Simulation summary

Compound, Symmetry, Case, Functional, Remark, Result
BaHfP₂O₈, P3̄m1, (0001)-plane biaxial strain: +1.5%, r2SCAN, without LO-TO splitting, highest phonon wavenumber at q = 0 (without LO–TO splitting) 1199 cm^-1
Y3Co2Ga, P4/mmm, -2.25% biaxial strain in the (001) plane, LDA, -, theoretical VBM–CBM gap 0.00 eV
CdHg₂ZnTe₄, R3m, -, r2SCAN, -, theoretical minimum direct energy gap 0.167 eV
LaYGaSi, Amm2, -, SCAN, -, ΔH_f -0.78 eV per atom